Calculated properties

compound; symmetry; case; functional; remark; result
monoclinic ZrO2; -; N-on-O substitution next to a Mg-on-Zr substitution, charge +2, spin 1/2, on the O site with 3 Zr at a mean 2.09 Å, about C1 symmetry, nucleus: Mg with 4 O at 1.94 to 2.03 Å and 1 N at 2.03 Å, part of the defect, 2.03 Å from the atom with the most spin; DD-PBE0 on HSE06 geometries; -; "²⁵Mg nuclear quadrupole coupling constant 12.9 MHz; Voronoi atomic spin population ρ 0.022 electrons"
gas-phase abstraction Ni(Me-amd)2 + H → Ni(CH3NC(CH2)NCH3)(Me-amd) + H2; -; Me-amd: N,N'-dimethylacetamidinate; transition-state theory with Eckart tunneling on PBE0-D3(BJ)//ωB97X-D3(BJ); not checked against measurements; "log₁₀[k∞(100 °C)/(cm³ molec⁻¹ s⁻¹)] -13.0; log₁₀[k∞(200 °C)/(cm³ molec⁻¹ s⁻¹)] -12.5; log₁₀[k∞(300 °C)/(cm³ molec⁻¹ s⁻¹)] -12.2; log₁₀[k∞(400 °C)/(cm³ molec⁻¹ s⁻¹)] -11.9"
reaction Ta((CH3)3CN)(N(CH3)2)3(NH3)* → Ta((CH3)3CN)(N(CH3)2)2(NH3)* + N(CH3)2* on N-terminated ε-TaN(10-11); -; -; rev-vdW-DF2; "this method missed its lab check; a pose with a barely broken bond is lower"; activation barrier relative to the adsorbed reactant 0.00 eV
bare monoclinic HfO2(-111); -; "surface O atom (bonded to 2 Hf, and to Mg of the adsorbate; level with the adsorbate-free surface's top heavy atom) beside intact adsorbed MgCp2, coverage 0.76 per nm²"; r2SCAN ΔSCF on r2SCAN+rVV10 geometries; "its lab check passed, but had no case like this; partly dissociated, with a bond stretched by over 18%"; "O 1s core-level binding energy (CLBE, from the surface's pre-adsorption vacuum level, aligned to one measured peak) 534.92 eV; binding energy offset of the oxygen 1s photoemission peak from the substrate's own peak -0.56 eV; O 1s CLS in the initial-state approximation, relative to the substrate peak -0.81 eV; final-state relaxation term in BE(O 1s) − BE(substrate O 1s) 0.25 eV"
the reaction 4 TiCpCl3(g) + 2 SiH4(g) → TiSi2(s) + 3 TiCl4(g) + 26/3 C2H2(g) + 8/3 CH4(g); -; -; RPBE//rev-vdW-DF2; this method missed its lab check, putting depositions too far uphill; "electronic energy of reaction 15.37 eV; Gibbs free energy of reaction at 200 °C and 1 bar partial pressure of each gas 8.52 eV; Gibbs free energy of reaction at 300 °C and 1 bar partial pressure of each gas 7.17 eV; Gibbs free energy of reaction at 400 °C and 1 bar partial pressure of each gas 5.83 eV"
rutile (TiO2); -; Os-on-Ti substitution, charge +2, spin 1, about C2h symmetry, nucleus: O with 1 Os at 1.90 Å and 2 Ti at 2.07 Å, 1.9 Å from the atom with the most spin, mean of 2 alike; r2SCAN on HSE06 geometries; in a test radical the isotropic part was over 25% off the all-electron value; "¹⁷O isotropic hyperfine coupling constant -2.97 MHz; anisotropic ¹⁷O hyperfine coupling constant b (A∥ = a + 2b) -5.44 MHz"
HI* + F* → HF* + I* on Rh(111) (11.9 F/nm² precoverage); -; periodic surface cell of 1.01 square nanometres; rev-vdW-DF2; "this method missed its lab check on clean surfaces' barriers; an adsorbed state may be short-lived; the path may rise further; only an estimate, as no saddle converged; the top lies below the separated reactants or products"; "activation barrier from reactants adsorbed at infinite separation -0.45 eV; reverse Ea relative to isolated adsorbed products 2.44 eV"
α-cristobalite SiO2(101) with a single-silanol density of 4.9 nm⁻²; -; band of the bend of OH bonded to Hf and Si (one mode per cell) at the reacting site before the step O-Hf(NEtMe)(OH)2* + H2O → O-Hf(OH)3* + HNEtMe (earlier: Hf(NEtMe)4 binds at O-H and loses NEtMe as HNEtMe, then H2O replaces the grafted group's NEtMe with OH, releasing HNEtMe (twice)), slab model with a cell area of 1.6 nm²; rev-vdW-DF2; such values missed their lab check in r2SCAN+rVV10; harmonic vibrational wavenumber ν̃ 954 1/cm
AlAs; -; Br at an interstitial site, at the global minimum of its migration energy profile; HSE; not checked against measurements; "relaxation volume for q = +1, EF at the VBM 26.1 Å3; trace of the relaxation volume tensor for q = +1, EF at the CBM 22.6 Å3"
amorphous In-Ga oxide (In:Ga = 2:1); -; "O atom (bonded to 2 In and 2 Ga; 2.57 Å from the defect) at an O vacancy holding two H (charge 0; as two H on metals; the missing O was bonded to 4 In; nearest metals In at 2.2 Å, In at 2.2 Å, In at 2.3 Å, In at 2.4 Å and Ga at 3.7 Å)"; r²SCAN; "such values missed their lab check; a learned potential made the glass"; "C_Q(¹⁷O) 3.35 MHz; EFG tensor asymmetry 0.52"
Ta3B4; Immm; -; RPBE; not checked against measurements; "specific Sharvin conductance, (001) plane 0.611 ×10¹⁵ S/m²; specific Sharvin conductance, (100) plane 0.793 ×10¹⁵ S/m²; specific Sharvin conductance, (010) plane 0.709 ×10¹⁵ S/m²; specific Sharvin conductance, (110) plane 0.713 ×10¹⁵ S/m²; specific Sharvin conductance, (101) plane 0.786 ×10¹⁵ S/m²; specific Sharvin conductance, (011) plane 0.705 ×10¹⁵ S/m²"
amorphous InGaZnO4 with 6.9 OH per nm²; -; "band of the Al-O stretch of OH bonded to Al and In (mixed with the Al-O stretch of O bonded to Al and two Zn; one mode per cell) at the reacting site after the step O-H* + O-AlCl2* → (O)2AlCl* + HCl (earlier: AlCl3 monomer binds at O-H and loses Cl as HCl), 1.2 nm² cell"; r2SCAN+rVV10; "such values missed their lab check in r2SCAN+rVV10; one small patch, and a learned potential made the glass; other bonds also changed, which the equation doesn't show; the product may have lower forms"; "harmonic vibrational wavenumber ν̃ 710 1/cm; harmonic vibrational frequency upon H-to-D isotopic substitution 705 1/cm"